DFT results

| Compound | Symmetry | Method | Remark | Formation energy per atom [eV/atom] |
|---|---|---|---|---|
| ScPd6Ga2 | C2/m | PET-OMat-S (machine-learned potential) | - | -0.7 |
| U2SO3Cl4 | R3m | MS2 | doubtful: it includes the strain energy of another functional's geometry | -1.9 |